formula; case; functional; remark; In-Sb Wiberg bond order (bond to the leaving group); intrinsic atomic orbital charge on the central In [e]; intrinsic atomic orbital charge on the leaving Sb [e]; In-Br Wiberg bond order (forming bond)
the first transition state in the aqueous cleavage of the In-Sb bond of In(OH)2(H2O)-SbH2 (a cluster model of InSb) by HBr; "3 further explicit waters, etchant at 1 mol/L, its parts already together, a path on which the metal first binds the new group; at this point: In-Br forms"; ωB97M-V/SMD//B3LYP-D4; the vibrations don't confirm a saddle; 1; 1.12; 0.15; 0.24